Computed values

We ran rev-vdW-DF2//r²SCAN+rVV10 on the reaction O(surface) + Br2(g) → 2 Br(surface) + 1/2 O2(g) on rutile TiO2 with 1.7 substitutions per nm² (2 Br for one O) on its originally clean (110) facet (periodic surface cell, 1.15 nm² in area) (remark: not checked against measurements; a rebuilt layer, which a real surface needn't reach; sensitive to the slab's thickness) and found that its mean differential reaction energy over the range from zero to this coverage is 0.46 eV.
We ran RPBE//rev-vdW-DF2 on the step in which adsorbed CH2CC(O)CCHCHC and adsorbed O react to give adsorbed CHCC(O)CCHCHC and adsorbed OH on Ir(111) (remark: not checked against measurements) and found that its ΔEr (each adsorbed species calculated separately) is 0.09 eV.
When the etch step (*Ge)2SiF2 + HF(g) → (*Ge)SiF3 + *GeH (HF breaking the Si-Ge back bond; once the site has reacted with 1 HF) on Si0.5Ge0.5(100)-(2×1), with one H on each dimer atom (initial first coordination shell of one Si: F at 1.60, 1.60 Å and Ge at 2.37, 2.37 Å, in-plane cell area 1.22 nm²) is calculated with r²SCAN+rVV10 (remark: one random arrangement of the alloy), the interatomic Si-F distance in the activated complex (bond made by the reaction) is 1.82 Å, the interatomic Ge-H distance in the activated complex (bond made by the reaction) is 1.85 Å, the fluorine-hydrogen distance in the transition-state geometry, for the bond that breaks is 1.14 Å, the silicon-germanium distance in the transition-state geometry, for the bond that breaks is 2.79 Å and the ν_imag of the transition state (lower bound) is 740 cm⁻¹.
We ran CCSD(T)//ωB97X-D3(BJ) on the gas-phase ion-pair formation e⁻ + SrCl2 → SrCl⁺ + Cl⁻ + e⁻ (remark: not checked against measurements) and found that its thermodynamic threshold energy at 0 K is 6.91 eV.
When polar orthorhombic (Pca21) ZrO2 with Bi on 6.25% of the cation sites and compensating vacancies on 1.56% of the O sites (fully relaxed, one Zr30Bi2O63 SQS, lowest unconstrained polarization switching pathway found for 32 f.u.) is calculated with GGA-PBEsol (remark: not checked against measurements), the energy barrier for polarization reversal is 32.7 meV per formula unit.
We ran harmonic transition-state theory on r²SCAN+rVV10//rev-vdW-DF2 on the decomposition of surface-bound MoOCl4 to surface-bound MoOCl3 and Cl on Mo(110) with 5.3 coadsorbed NH per nm² (slab area 1.12 × 10⁻¹⁴ cm² per cell) (remark: the same calculation in rev-vdW-DF2 missed its lab check on clean surfaces' barriers; the layer rearranges into a higher form than its reference, and a lower one may exist; a pose with a barely broken bond is lower; an adsorbed state may be short-lived; it may split as it lands; no saddle, as the path falls straight to the products; may be too fast, as any rise to the separated fragments isn't counted) and found that its log10(k1/s⁻¹), forward step, T = 200 °C is 12.5, its log10(k1/s⁻¹), forward step, T = 300 °C is 12.5 and its log10(k1/s⁻¹), forward step, T = 400 °C is 12.5.
We ran B2GP-PLYP-D3(BJ)//ωB97X-D3(BJ) on the gas-phase dissociation tBuBr → CH3CBrCH3 + CH3 (parent molecule: tert-butyl bromide) (remark: not checked against measurements) and found that its dissociation energy at 0 K is 3.62 eV.
We ran HSE on C on O's site next to Si on Hf's site in monoclinic HfO2 (P21/c) (charge +1, spin 1/2, on the O site with 4 Hf at a mean 2.20 Å, about C1 symmetry, nucleus: O with 1 C at 1.44 Å and 3 Hf at 2.12 to 2.37 Å, 1.44 Å from the atom with the most spin) (remark: this charge is never the stable one) and found that its p-orbital spin population in the atom's PAW sphere is 0.077 electrons.
We ran r²SCAN+rVV10 on polar orthorhombic (Pca21) Hf0.5Zr0.5O2 with Gd on 6.25% of the cation sites and compensating vacancies on 1.56% of the O sites (biaxially strained (-2%) (111) film, single Hf15Zr15Gd2O63 SQS, coherent polarization reversal through the tetragonal structure) (remark: this method missed its lab check; real films switch at far lower fields) and found that its intrinsic switching field from the maximum slope of the energy path, forward is 8.6 MV/cm and its Ec (intrinsic, max. path slope, backward) is 6.9 MV/cm.
We ran PBE0-D3(BJ)//ωB97X-D3(BJ) on AsBr2⁻ formation by electron attachment to gas-phase AsFBr2 with loss of a neutral fluorine atom (remark: not checked against measurements; a ground state's spin is unsure) and found that its thermodynamic threshold energy at 0 K is 2.50 eV.
When L12 ScIn3 (DFT-r2SCAN optimised crystal structure) is calculated with r²SCAN + spin-orbit coupling, the ρλ at constant λ is 11.3 ×10⁻¹⁶ Ω m².
When a 4-atom iridium cluster supported on β-Si3N4(10-10) bearing 4.5 NH2 and 4.5 NH per square nanometre (most stable 3D or vertical isomer) is calculated with r²SCAN+rVV10 (remark: may include a change of the surface itself; an atom lies within the surface), the shortest Ir-Ir bond length in the cluster is 2.42 Å, the d_min(N_surf) is 2.12 Å, the net atomic charge summed over the cluster, Bader method is -0.56 e, the Hirshfeld net spin population N↑ − N↓ of the cluster is 0.0 μB and the E_adh, frozen free-cluster reference (positive = bound) is 5.88 eV.
When a free-standing (110) film of 8 cation layers cut from polar orthorhombic (Pca21) Hf0.5Zr0.5O2 (polar axis c, Hf and Zr in alternate planes, with 3 H2O taken up on each face per 37 Å² cell) is calculated with PBEsol on r²SCAN+rVV10 geometries (remark: not checked against measurements; sensitive to the arrangement of H), the vacuum-level difference ΔE_vac between the two sides (absolute value) is 0.01 eV.
We ran r²SCAN+rVV10 on an antiparallel bilayer of boron phosphide on WS2 with its upper layer shifted 5/6 of the cell's long diagonal from AbA Ac stacking (sites lettered from the bottom, anions in capitals, strained to a common lattice, AbA Ba is at 1/3) (remark: not checked against measurements) and found that its energy relative to AbA Ba stacking is 5.83 meV per unit cell, its interlayer separation measured between the facing planes of atoms is 3.607 Å and its electrostatic potential offset between vacuum plateaus (top minus bottom) is 111.2 mV.
We ran rev-vdW-DF2 on CH on N-terminated ε-TaN(10-11) and found that its net Bader charge of the adsorbate is -1.19 e, its work function change upon adsorption at one adsorbate per 1.12 nm² is -0.01 eV and its highest harmonic vibrational frequency of the adsorbate is 2960 cm⁻¹.
When WCl5 adsorbed on a full inhibitor layer of acetylacetone (enol) (bound by Hacac → C5H7O2* + ½ H2; 2.7 per nm²), less one molecule per cell, on clean tungsten (110) surface (1.48 nm² of surface per supercell) is calculated with r²SCAN+rVV10 (remark: not checked against measurements), the energy change on adsorption of the intact molecule (negative if bound) is -6.14 eV.
We ran TASK on an O vacancy with added NH near the interface of amorphous HfO2 on amorphous In2O3 (1.0 Å into the amorphous HfO2 from interface 1) (remark: one site in one model; a metastable level in HSE06; the passivant doesn't stay bonded at the defect; the same calculation in HSE06 missed its lab check) and found that its thermodynamic transition level ε(+2/+1) relative to the valence band maximum of amorphous In2O3 is 0.73 eV.
We ran ωB97X-D3(BJ) on gaseous WCl3(NH2) (name: amidotrichlorotungsten) and found that its max. bond angle Cl-W-N is 115 °.
When the O atom (of those within 4 Å) whose 1s level changes most at an O vacancy (charge 0) in amorphous In-Ga oxide (In:Ga = 1:1) is calculated with r²SCAN (remark: such values missed their lab check; a learned potential made the glass; some sites may ionize in a larger cell; some sites aren't minima in HSE06; some sites include a lasting rearrangement of the glass), the average absolute ¹⁷O quadrupole coupling constant C_Q for 16 sites is 4.20 MHz, the ¹⁷O C_Q magnitude (min of 16 sites) is 1.58 MHz, the 16-site maximum of the magnitude of C_Q = eQV_zz/h for O-17 is 5.87 MHz and the ¹⁷O NQCC (C_Q) magnitude scatter (1σ, N = 16 sites) is 1.44 MHz.
When a Si atom (bonded to 3 O at 1.62 to 1.65 Å and 1 Si at 2.46 Å; 1.3 Å from the defect's centre; 3.6 Å into the amorphous SiO2 from the interface) at an O vacancy (charge 0; 4.6 Å into the amorphous SiO2 from the interface) in a stack of orthorhombic Hf0.5Zr0.5O2(100) on amorphous SiO2 is calculated with r²SCAN ΔSCF on HSE06 geometries (remark: atoms' shifts narrowly missed their lab check; one small model of the interface; the alloy is an ordered stand-in; the frozen core made Si's shifts 12% too large in test molecules), the XPS binding-energy shift of Si 2p from the same atom's defect-free value is -0.52 eV.
We ran PBE0-D3(BJ)//ωB97X-D3(BJ) on the gas-phase protolysis GeH4 + HI → GeH3I + H2 and found that its ΔHr(T = 298 K) is -64.6 kJ mol⁻¹.
We ran r²SCAN on O trapped at a vacancy of Al in Ru2Al3 intermetallic (I4/mmm, #139) (lowest-energy Al site) (remark: not checked against measurements) and found that its common logarithm of the vacancy content per matrix atom that puts half of the O in O–vacancy complexes at 100 °C is -16.9, its common logarithm of the vacancy content per matrix atom that puts half of the O in O–vacancy complexes at 400 °C is -9.6 and its common logarithm of the vacancy content per matrix atom that puts half of the O in O–vacancy complexes at 800 °C is -6.2.
We ran transition-state theory on r²SCAN+rVV10 on tetrakis(dimethylamido)hafnium adsorbed on a full inhibitor layer of ethanol (bound by EtOH → C2H5O* + ½ H2; 4.2 per nm²) on bare Pt(111) (1.67 nm² cell, gas at 10 Pa) (remark: not checked against measurements; the reference layer relaxed to a lower form; with estimated vibrations) and found that its log10 of the equilibrium site occupancy (fraction of sites) by the intact molecule at 250 °C, neglecting reactions is -12.6.
When the Al-rich antiphase domain boundary on (1 0 0), displacement 1/2[1 -1 1], in CsCl-type RhAl is calculated with LAK + Landauer transport (remark: the same calculation in r2SCAN missed its lab check on pure metals' clean boundaries), the areal resistance is 1.23 fΩ m², the average reflection probability R is 35.9 % and the area-normalized Landauer conductance is 0.2905 ×10¹⁵ S/m².
When a free-standing 1.07 nm thick (0001) film of ruthenium (P6_3/mmc, #194) (thickness of 5 atomic planes) is calculated with PBEsol on rescaled r²SCAN geometries (remark: not checked against measurements), the E − E_bulk per atom at 0 K is 0.479 eV atom⁻¹ and the (E − E_bulk)/A at 0 K (A the nominal surface area) is 3.05 J m-2.
When dissolved Ag in nickel monoaluminide (Pm-3m, #221) (chemical-potential range limited by precipitation of the pure elements or by vacancies forming spontaneously, without other compounds as competing phases) is calculated with RPBE on r²SCAN geometries (remark: the same calculation in r2SCAN missed its lab check; this route is in doubt), the equilibrium Ea for Ni-vacancy-assisted diffusion from the ground-state site, Ni-rich is 4.57 eV and the equilibrium activation energy Q for diffusion via Ni vacancies in the Al-rich limit, measured from its lowest-energy site is 2.32 eV.
We ran RPBE//r²SCAN+rVV10 on the reaction Hf* + 4 F* + Ga(NMe2)3(g) → Hf vacancy + HfF3(NMe2)(g) + GaF(NMe2)2(g) at a top Hf atom (originally bonded to 6 F) on HfF4(100) (1.52 nm² cell) (remark: r2SCAN+rVV10 missed its lab check on which materials etch) and found that its energy change of the overall reaction per etched atom is 1.07 eV.
When an I atom (bonded to Co and Si of the surface) of reacted HI (split into I (on Co and Si) and H (on Co)) on clean Si-Co-Si trilayer-terminated CoSi2(111) (coverage 0.91 × 10¹⁴ cm⁻²) is calculated with r²SCAN ΔSCF on r²SCAN+rVV10 geometries (remark: not checked against measurements; other products may be lower), the I 3d5/2 BE shift (after adding the work function of the surface without adsorbates, reference: I attached to H in HI vapor) is -2.97 eV, the initial-state term of ΔEB(I 3d5/2) relative to I attached to H in HI gas, after adding the work function Φ of the adsorbate-free surface is 0.82 eV and the I 3d5/2 core-level shift minus its initial-state part, both relative to I bonded to H in gas-phase HI and with the adsorbate-free surface work function added is -3.79 eV.
We ran LAK on r²SCAN geometries on the O atom (of those within 4 Å) whose 1s level changes most at interstitial H (charge -1) in amorphous In-Ga-Zn oxide (In:Ga:Zn = 3:2:1) (remark: such values missed their lab check; a learned potential made the glass; some sites aren't minima in HSE06; some sites include a lasting rearrangement of the glass; most sites probably have a lower form) and found that its average absolute ¹⁷O quadrupole coupling constant C_Q for 7 sites is 3.77 MHz, its ¹⁷O C_Q magnitude (min of 7 sites) is 1.83 MHz, its 7-site maximum of the magnitude of C_Q = eQV_zz/h for O-17 is 6.52 MHz and its ¹⁷O NQCC (C_Q) magnitude scatter (1σ, N = 7 sites) is 1.68 MHz.
We ran ωB97X-D3(BJ) on the gas-phase reaction Ru(cyclo[CHCHCHCHN])(EtCp) + SiF(OSiH3)3 → Ru(EtCp)F + Si(OSiH3)3(cyclo[NCHCHCHCH]) (second reactant: a molecular model of a fluoride; surface modeled: silica) and found that its d(Ru-N) for the reacting bond of reactant 1 is 2.18 Å, its Mayer bond order of the reacting Ru-N bond in the first reactant is 0.42, its net charge on the Ru atom in reactant 1 by Hirshfeld partitioning is 0.31 e, its reacting Si-F bond distance in reactant 2 is 1.58 Å, its Si–F Mayer bond order in the second reactant (reacting bond) is 1.22 and its Hirshfeld stockholder charge on the Si atom where the second reactant reacts is 0.63 e.
We ran r²SCAN+rVV10 on a top Al atom (originally bonded to 2 O and 2 F) carrying 1 HCOO (the surface has 1 F fewer) on a-Al2O3 with 7.2 F/nm² (periodic surface cell, 1.11 nm² in area) (remark: one patch of a glass that a learned potential made; the surface is metastable, as it has a lower form) and found that its net Bader charge on the Al atom is 2.59 e, its Σq_Bader over the ligands is -0.88 e, its displacement of the Al atom away from the surface is 0.54 Å, its shortest bond distance from the Al atom to the surface is 1.77 Å and its number of remaining Al–surface bonds is 2.
When gaseous TaCl5(NCMe)⁺ (doublet, cation of: (acetonitrile)pentachlorotantalum) is calculated with ωB97X-D3(BJ), the q_Hirshfeld(Ta) is 0.61 e, the lowest Cl Hirshfeld atomic charge is -0.02 e, the most positive chlorine Hirshfeld atomic charge is 0.06 e, the Hirshfeld charge on the acetonitrile ligand is 0.33 e, the Hirshfeld atomic spin population of tantalum is 0.01 and the lowest Hirshfeld spin population (Nα − Nβ) on one Cl atom is 0.00.